Simulation summary

Crystal & Case & Theory & Remark & Result \\
\hline
solution-phase oxidation by HO$_{2}$⁻ of the Ge–Si linkage in Ge(OH)F$_{2}$–SiH$_{3}$ (a cluster mimicking SiGe, with water as solvent) & explicit solvation by 3 extra waters, 1 molar etchant, oxidation in more than one elementary step & ωB97M-V/SMD//B3LYP-D4 & this method missed its lab check; no saddle was found, so a constrained structure stands in for it & electronic energy of the second transition state relative to the separated reactants (Si-O forms, Ge-Si breaks and Ge-O breaks) -49.4 kJ/mol \\
aqueous cleavage of the Ga-O bond of Ga(OH)2(H2O)-OZn(OH)(H2O)2 (a cluster model of an oxide of In, Ga, Zn or Sn, such as IGZO or ITO) by HF with H3O⁺ & 1 M pre-complexed etchant, +3 explicit H2O, new metal-ligand bond forms first & ωB97M-V/SMD//B3LYP-D4 & this method missed its lab check; includes the metal's uptake of water; the metal may hold too few waters; forms with a further bridge, which can be much lower, were left out & electronic energy of the second transition state (Ga–O bond breaking with 2 hydrogen transfers) with respect to the isolated reactants -119.9 kJ mol⁻¹ \\
the aqueous oxidation of the Si-C bond of Si(OH)F2-CH2SiH3 (a cluster model of SiC or SiCO) by H2SO5 & 3 further explicit waters, etchant at 1 mol/L, its parts already together, multistep oxidation & ωB97M-V/SMD//B3LYP-D4 & this method missed its lab check; probably too high, as this functional overestimates saddles with a long O-O bond & TS2 electronic energy relative to separated reactants (C-O forms, Si-C breaks, O-O breaks, H transfer) 90.0 kJ mol⁻¹ \\
Si–Cl bond cleavage by F⁻ in Si(SiH$_{3}$)$_{3}$–Cl (a cluster model of halogen-etched silicon) in aqueous solution & microsolvated by 2 extra waters, 1 mol/L etchant, associative route & ωB97M-V/SMD//B3LYP-D4 & this method missed its lab check; no saddle was found, so a constrained structure stands in for it & electronic energy change from the isolated reactants to transition state 2 (Si-Cl bond dissociation) -100.1 kJ mol⁻¹ \\